compound	symmetry	system	theory	remark	result
CrCuP2Se6	C2, #5	-	r2SCAN+rVV10	-	formation energy -0.3 eV per atom
Sr16Ti6IrTaO32	P4/mmm	-	r2SCANh	-	formation energy -3.2 eV per atom
Cu3PSe4	I-42m, #121	(2 1 1) slab	r2SCAN meta-GGA	may be polar	surface energy 0.3 J/m²
B3BaFFe3Gd	P4/nmm, #129	-	r2SCAN meta-GGA	the magnetic order is undecided	largest atomic moment 7.08 μB; magnetisation 0.41 T; size of the spin polarisation at Fermi level 54 %; lead of parallel spins over the best other order -8 meV per magnetic atom